Simulation summary

With DFT-r2SCAN, we obtain for tetragonal CdGeS2 (No. 123) an average volume per atom of 20 Å3/atom. Calculations on hexagonal HfScZn4 (No. 186) with DFT-r2SCAN yield an elastic constant C33 of 202.3 GPa, an elastic constant C44 of 67.92 GPa, a ν_H of 0.239, a polycrystalline longitudinal sound velocity of 4.873 km/s, a v_t (polycrystal) of 2.854 km/s and a Θ_D (elastic) of 371.9 K. Calculations on tetragonal NpCo2Ge2 (No. 139) with DFT-PBEsol (remark: doubtful) yield a net spin moment of 0.8 μ_B/atom. With DFT (LDA), we obtain for orthorhombic lead dioxide (PbO2) (No. 62) an electronic density of states near the Fermi level (within about 0.4 eV) of 0.564 states/eV per atom. Calculations on orthorhombic zirconium pentatelluride (ZrTe5) (No. 63) (-2% biaxial strain in the (001) plane) with rev-vdW-DF2 yield an average volume per atom of 32 Å3/atom. With SevenNet-0+D3(BJ) (machine-learned potential), we obtain for TiP2O6F2 (P-3m1) (remark: without LO-TO splitting) a highest Γ-point phonon frequency of 1098 1/cm. With DFT-r2SCAN, we obtain for Ba2TaNbO7 (Amm2) (on the lattice of Sr2TaNbO7) a calculated minimum direct energy gap of 2.984 eV. With DFT-HSE06, we obtain for monoclinic Ge2PbCl7F (No. 8) (on the lattice of Ge2SnCl7F) a calculated minimum direct energy gap of 3.123 eV and a directionally averaged hole effective mass (harmonic mean) of 1.505 m₀.